{"compound": "InGeSe", "space_group": "R-3m", "method": "r2SCAN+rVV10", "modulus of the germanium nuclear quadrupole coupling e²Qq/h [MHz]": 4.81, "highest nuclear quadrupole resonance frequency of germanium [MHz]": 0.801, "main component Vzz of the EFG tensor at Se [×10²¹ V/m²]": -7.76, "selenium electric field gradient (EFG) asymmetry parameter": 0.00}
{"compound": "ZrGeTe₃Se", "space_group": "Cmc2₁", "method": "r2SCAN+rVV10", "modulus of the germanium nuclear quadrupole coupling e²Qq/h [MHz]": 54.2, "highest nuclear quadrupole resonance frequency of germanium [MHz]": 9.02, "main component Vzz of the EFG tensor at Se [×10²¹ V/m²]": 42.5, "selenium electric field gradient (EFG) asymmetry parameter": 0.03}
{"compound": "MgCrF5", "space_group": "P21/c", "method": "r2SCAN+U", "modulus of the chromium nuclear quadrupole coupling e²Qq/h [MHz]": 16.4, "highest nuclear quadrupole resonance frequency of chromium [MHz]": 8.24}
{"compound": "PdNiCaO₄", "space_group": "Imma", "method": "r2SCAN+U", "modulus of the nickel nuclear quadrupole coupling e²Qq/h [MHz]": 26.4, "highest nuclear quadrupole resonance frequency of nickel [MHz]": 13.2}
{"compound": "ZnNi₂Sr₂", "space_group": "R-3m", "method": "r2SCAN+rVV10", "modulus of the nickel nuclear quadrupole coupling e²Qq/h [MHz]": 16.3, "highest nuclear quadrupole resonance frequency of nickel [MHz]": 8.13, "main component Vzz of the EFG tensor at Zn [×10²¹ V/m²]": 7.88, "zinc electric field gradient (EFG) asymmetry parameter": 0.00, "modulus of the zinc nuclear quadrupole coupling e²Qq/h [MHz]": 23.3, "highest nuclear quadrupole resonance frequency of zinc [MHz]": 6.98}
{"compound": "Zn₃Co₂Hf₂", "space_group": "C2/m", "method": "r2SCAN", "modulus of the cobalt nuclear quadrupole coupling e²Qq/h [MHz]": 28.8, "highest nuclear quadrupole resonance frequency of cobalt [MHz]": 6.16}
{"compound": "PdZr₂Hf", "space_group": "P4/mmm", "method": "r2SCAN", "modulus of the zirconium nuclear quadrupole coupling e²Qq/h [MHz]": 2.95, "highest nuclear quadrupole resonance frequency of zirconium [MHz]": 0.886, "main component Vzz of the EFG tensor at Pd [×10²¹ V/m²]": -4.59, "palladium electric field gradient (EFG) asymmetry parameter": 0.00, "modulus of the palladium nuclear quadrupole coupling e²Qq/h [MHz]": 73.3, "highest nuclear quadrupole resonance frequency of palladium [MHz]": 22.0}
{"compound": "In₂Ba₃O₄S₂", "space_group": "I4/mmm", "method": "r2SCAN", "modulus of the oxygen nuclear quadrupole coupling e²Qq/h [MHz]": 6.39, "highest nuclear quadrupole resonance frequency of oxygen [MHz]": 1.88, "main component Vzz of the EFG tensor at S [×10²¹ V/m²]": 9.50, "sulfur electric field gradient (EFG) asymmetry parameter": 0.00, "modulus of the sulfur nuclear quadrupole coupling e²Qq/h [MHz]": 15.9, "highest nuclear quadrupole resonance frequency of sulfur [MHz]": 7.97}